Computed values

crystal; space group; case; method; remark; result
gas-phase reaction GaEt3 + HF → GaEt2F + C2H6; -; -; transition-state theory on ωB97M-V//PBE0-D3(BJ); "not checked against measurements; the barrier from the reactants' complex may be much higher"; "decadic logarithm of the rate per molecule (s⁻¹) at T = 200 °C with 100 Pa of the co-reactant 1.5; decadic logarithm of the rate per molecule (s⁻¹) at T = 300 °C with 100 Pa of the co-reactant 1.8; decadic logarithm of the rate per molecule (s⁻¹) at T = 400 °C with 100 Pa of the co-reactant 2.0"
Cu single atom on pristine 1T-phase PtSe2 monolayer, free-standing; -; at the transition state for passing through; r²SCAN+rVV10; -; deformation energy of the sheet 3.59 eV
neutral K atom interacting with a neutral Cr atom in vacuum; -; lowest electronic state found, relative to the separate atoms; scalar-relativistic CCSD(T); not checked against measurements; "pair potential V(r) at r = 1.1 Å 51.49 eV; pair potential V(r) at r = 1.2 Å 34.98 eV; pair potential V(r) at r = 1.3 Å 24.61 eV; pair potential V(r) at r = 1.4 Å 16.62 eV; pair potential V(r) at r = 1.5 Å 11.36 eV; pair potential V(r) at r = 1.6 Å 7.821 eV"
anatase cell of 8 TiO2 units with lanthanum replacing 1 of the titanium atoms and 1 H in the interstices; -; lowest arrangement found, stress-free, space group P1, the ideal anatase cell's axes a ≤ b; LDA; not checked against measurements; "unit-cell edge length a 3.700 angstrom; length of lattice vector b 3.708 angstrom; c lattice parameter 10.385 angstrom; volume per f.u. 35.61 Å³; max(abs(α − 90°), abs(β − 90°), abs(γ − 90°)) 1.9 degrees"
the gas-phase reaction Si(CH3)3(OCH(CH2N(CH3)2)(CH3)) → CH3CHCHN(CH3)CH3 + Si(CH3)3(OH); -; -; RPBE//PBE0-D3(BJ); not checked against measurements; enthalpy of reaction at 298 K -24.7 kJ mol⁻¹
oxygen vacancy (V_O) in amorphous indium gallium zinc oxide with In:Ga:Zn = 1:4:1; -; 174-atom sample no. 6; HISS + transition-state theory with r²SCAN prefactors; "a learned potential made the glass; not checked against measurements; the highest saddle's energy is only estimated"; "effective activation energy of defect diffusion, charge state +2, 100 to 400 °C 2.07 eV; log10 of the diffusion prefactor in cm²/s (charge +2, 100 to 400 °C) -1.5"
amorphous InGaZnO4 of low density (4.75 g/cm³); -; "O atom (bonded to 2 In and 1 Zn; to 3 In and 1 Zn without the defect; 3.81 Å from the defect) at interstitial H (charge +1; as a hydroxyl; nearest metals In at 2.5 Å, In at 2.6 Å, In at 2.7 Å, Zn at 2.9 Å and Ga at 3.2 Å)"; HSE06 on r²SCAN geometries; "such values missed their lab check; a learned potential made the glass"; ¹⁷O NMR quadrupolar coupling parameter C_Q 4.48 MHz
amorphous InGaZnO_x (In/Ga/Zn molar ratio 1/1/2); -; "O atom (bonded to 2 In and 1 Zn; 3.00 Å from the defect) at an O vacancy (charge 0; the missing O was bonded to 1 In and 2 Zn; nearest metals In at 1.8 Å, Zn at 1.8 Å, Zn at 2.2 Å, Zn at 2.8 Å and In at 3.4 Å)"; r²SCAN; "not checked against measurements; a learned potential made the glass; with the core hole its sign may differ"; "initial-state chemical shift of the O 1s binding energy from its mean in the defect-free film -0.56 eV; O 1s BE shift (initial state only, same atom, defective minus pristine) -0.13 eV"
α-cristobalite SiO2(101) with 2.4 OSiMe3 and 2.4 OH per nm²; -; Al atom (bonded to 3 C, and to O of the surface) of intact adsorbed AlMe3, coverage 0.61 per nm²; r²SCAN+rVV10; one of several forms of this termination; "length of the shortest aluminum–carbon bond 1.96 angstrom; largest bond length d(Al–C) 1.99 angstrom; Al–O bond length to the surface 2.01 angstrom; vertical distance above the highest heavy atom of the adsorbate-free surface -1.6 angstrom"
wz-GaN:Be,Sn with 12.5% Be and 12.5% Sn as percentages of all cation sites; -; stress-free, one quasi-random Ga36Be6Sn6N48 cell; r²SCAN+rVV10; -; "crystallographic density 6.055 g/cc; effective frequency of polar phonons polarised perpendicular to c 533 cm-1; effective polar phonon frequency along the c axis 512 cm-1"
the aqueous conversion of [Cu(HSO4)(H2O)3] (distorted seesaw, singlet, ligand bound by 1 sulfuryl O, protonated at sulfuryl O) to [Cu(HSO4)(H2O)] (linear, singlet, ligand bound by 1 sulfuryl O, protonated at sulfuryl O); -; "balanced by liquid water; ligand, in any protonation state: sulfate"; PBE0-D3(BJ)/SMD//B3LYP-D4 with no outer waters; not checked against measurements; standard ΔG at 25 °C 4.2 kJ mol⁻¹
CoSi; P213, No. 198; isolated [111] nanowire with a diameter of 0.59 nm, made, 20 atoms per repeat, as Co10Si10; r²SCAN; magnetic here, unlike the bulk, perhaps spuriously; "mean change in bond length after relaxation, relative to the as-cut structure -0.7 %; greatest width of the nanowire between atomic centres 4.5 angstrom"
gas-phase dissociative ionization e⁻ + iPr-amd → CH3CHNC(CH3)NCH(CH3)2 + CH3⁺ + 2 e⁻; -; parent molecule: the neutral radical of the N,N'-diisopropylacetamidinato ligand; B2GP-PLYP-D3(BJ)//ωB97X-D3(BJ); not checked against measurements; reaction threshold energy from thermochemistry at 0 K 10.65 eV
interstitial F at the Σ5 (210)[001] symmetric tilt grain boundary in L12 Al3Sc; -; one solute atom per 1.12 nm²; r²SCAN; not checked against measurements; "ΔW_sep per solute atom (Rice-Wang), as-cleaved solute site, negative for embrittlement -0.79 eV; change in work of separation per area, solute retained at the site exposed by cleavage -0.11 J m-2; segregation energy to the free surface from an interstitial site in bulk Al3Sc, solute left where cleavage leaves it (negative if bound) -1.87 eV"
4H-SiC; -; N replacing C adjacent to the C vacancy, in the lowest form on its migration path; r²SCAN; "a rival form or path lies close; the pair may not be bound; the supercell may bias an open shell's anisotropy; not checked against measurements"; "minimum principal component of the elastic dipole tensor, charge state +2, Fermi level at the valence band maximum (positive for expansion) -11.7 eV; middle principal elastic dipole moment at charge +2, Fermi level at VBM (sign convention: positive expands the crystal) -6.6 eV; most positive principal value of the elastic dipole tensor for charge state +2, Fermi level pinned at the VBM (positive for an expansive defect) 3.7 eV"
5-layer stack of WSe2 in AbA BaB CbC BcB CbC stacking; -; sites lettered from the bottom, anions in capitals; rev-vdW-DF2; not checked against measurements; "valence band maximum with respect to the top-surface vacuum level -5.069 eV; conduction-band minimum (CBM) measured from the upper-surface vacuum level -4.040 eV"
polar Pca2₁ Hf0.5Zr0.5O2 containing Y on 12.5% of cation sites together with compensating O-site vacancies on 3.12% of O sites; -; (001) film at 0% biaxial strain, one quasi-random Hf14Zr14Y4O62 cell, single domain, axis 1 the long one and 3 along the polarization as counted from fluorite; LDA; not checked against measurements; "elastic tensor component C44 72 GPa; elastic tensor component C55 69 GPa; elastic tensor component C66 99 GPa"
neutral Sc atom interacting with a neutral Zn atom in vacuum; -; lowest electronic state found, relative to the separate atoms; scalar-relativistic CCSD(T); not checked against measurements; "pair potential V(r) at r = 1.1 Å 57.92 eV; pair potential V(r) at r = 1.2 Å 38.69 eV; pair potential V(r) at r = 1.3 Å 26.44 eV; pair potential V(r) at r = 1.4 Å 18.38 eV; pair potential V(r) at r = 1.5 Å 12.89 eV; pair potential V(r) at r = 1.6 Å 9.243 eV"
gas-phase dissociative electron attachment e⁻ + Ge(OH)(dmamp) → Ge(OH)⁻ + dmamp; -; dmamp: 1-dimethylamino-2-methyl-2-propoxo; B2GP-PLYP-D3(BJ)//ωB97X-D3(BJ); not checked against measurements; reaction threshold energy from thermochemistry at 0 K 4.17 eV
rutile GeO2; P42/mnm; interstitial As; r²SCAN; -; "nearest-neighbour As–O distance, charge state +3 1.74 angstrom; nearest-neighbour As–O distance, charge state +1 1.88 angstrom"
EtSH adsorbed on bare bixbyite Y2O3(111); -; coverage 0.52 per nm², intact; rev-vdW-DF2//r²SCAN+rVV10; "not checked against measurements; at best metastable, as a reacted form is lower in r2SCAN+rVV10"; adsorbate binding energy E_b (more negative = stronger binding) -0.97 eV
Co(CO)(NO)* → Co(NO)* + CO* on Al/Co-terminated CoAl(110); -; -; rev-vdW-DF2; -; "Co-O bond length in the transition state (breaking bond) 3.06 angstrom; absolute value of the transition-state imaginary frequency, frozen slab 155 cm-1; net Bader charge of the adsorbate at the transition state -0.86 e; ZPE difference between transition state and initial state -0.02 eV"
polar Pca2₁ HfO2 containing Ca on 6.25% of cation sites together with compensating O-site vacancies on 3.12% of O sites; -; (001) film at -2% biaxial strain, one quasi-random Hf30Ca2O62 cell; r²SCAN+rVV10; -; "effective CN of Ca 5.8; mean bond distance of Ca to its bonded neighbours 2.284 angstrom; effective CN of Hf 6.6; mean bond distance of Hf to its bonded neighbours 2.109 angstrom; effective CN of O 3.4; mean bond distance of O to its bonded neighbours 2.113 angstrom"
gas-phase reaction SiMe3(OMe) + HF → SiMe3F + MeOH; -; -; CCSD(T)//PBE0-D3(BJ); "not checked against measurements; the barrier from the reactants' complex may be much higher"; enthalpy of activation at 298 K (one step, relative to separated reactants) 76.1 kJ mol⁻¹
PF5 adsorption complex on clean Cu(111); -; coverage 1.14 per nm², intact; rev-vdW-DF2; the same calculation in r2SCAN+rVV10 missed its lab check; adsorbate binding energy E_b (more negative = stronger binding) -0.18 eV
an O vacancy near the interface of amorphous Al2O3 on β-Ga2O3(-201); -; 1.1 Å into the amorphous Al2O3 from interface 1, total charge +2, reaction: H in the O vacancy + H on a nearby anion → the vacancy + H2; r²SCAN + transition-state theory with a kT/h prefactor; "one path at one site in one model; the reactants have a lower arrangement; not checked against measurements"; "lg(k_f/s⁻¹), ZPE-corrected, at 125 °C 9.2; lg(k_f/s⁻¹), ZPE-corrected, at 400 °C 11.0"
an O vacancy near the interface of Al2O3 on Si(001); -; 0.2 Å into the amorphous Al2O3 from interface 1, the upper (001) face of Si against Al2O3, total charge 0, reaction: among the atoms of the O vacancy + H2, a step that breaks Si-Si, Al-O, O-Al, O-Al and H-H and forms Si-H, Si-H, Si-H and Al-H; RPBE; "one path at one site in one model; not checked against measurements"; energy of the final state relative to the initial state 0.63 eV
clean α-Al2O3(0001) surface; -; ordered monolayer of the carboxylic acid C7H6O2 (R-COOH → RCOO* + H*, R = phenyl, H* on a surface anion), 2.56 molecules per nm², 1 per cell; rev-vdW-DF2; not checked against measurements; "grafting energy per molecule from the vapour onto the ungrafted surface (favourable when negative) -2.54 eV; ΔE_rxn per unit area (vs uncoated surface + gas, negative if exothermic) -6.5 eV/nm²"
gas-phase reaction AlMe2Cl + H2O → AlMe2(OH) + HCl; -; -; ωB97M(2)//ωB97M-V; "not checked against measurements; the saddle lies below the separated products; the reactants first form a complex; the barrier from the reactants' complex may be much higher"; enthalpy of activation at 298 K (one step, relative to separated reactants) 1.3 kJ mol⁻¹
aqueous cleavage of the Si-O bond of SiF2-O in the ring SiF2O(SiH2O)2 (a cluster model of strained SiO2) by acid hydrolysis with H3O⁺; -; 3 further explicit waters, etchant at 1 mol/L, associative path; ωB97M-V/SMD//B3LYP-D4; "this method missed its lab check; probably too high, as the hydronium must stay beside the bond"; "electronic energy of the pre-reaction complex with respect to the separated reactants -27.4 kJ mol⁻¹; electronic energy of the Si–O bond-forming first transition state with respect to the separated reactants -2.8 kJ mol⁻¹; electronic energy of INT1 (adduct) relative to the isolated reactants -5.0 kJ mol⁻¹; electronic energy of the second saddle point (2 H transferred) relative to the separated-reactant asymptote 29.5 kJ mol⁻¹; electronic energy of the adduct intermediate IM2 with respect to the separated reactants -0.2 kJ mol⁻¹; electronic energy of the third transition state (Si–O bond breaking with hydrogen transfer) with respect to the isolated reactants 0.2 kJ mol⁻¹"
amorphous SiOCN network in which 11% of the atoms are hydrogen (simulation cell Si40O40N18C10H14); -; reaction Si-N + NH3 → Si-NH2 + H-N of one molecule with one Si-N bond, at one 1.77 Å bond picked as typical, with the attacked Si bonded to 1 O and 3 N, and the leaving N to 3 Si at angles of 119° and 122° to the bond; r²SCAN+rVV10; "barely checked against measurements; the glass is a bond-switching model; probably about 0.2 eV too low, to judge by coupled cluster on molecules; the highest of 2 saddles"; "energy of the transition state with respect to the separated reactants (free molecule and glass) 2.58 eV; activation barrier ΔE‡ referenced to the molecule's most stable precursor state at the bond 3.11 eV"
the Lu adatom on Al/Lu-terminated L12 Al3Lu(100); -; ideal cut, lowest-energy termination; RPBE; the same calculation in r2SCAN missed its lab check on pure metals' adatoms; "barrier height for migration 0.09 eV; diffusion activation energy Q = E_f + E_m, stoichiometric crystal at 300 °C 2.62 eV"